First-principles data

formula	space group	method	⟨d⟩ from the Ga site to its 8 NNs [Å]
Bi2GaMgPd8Mn4	#12	GGA-PBEsol	2.617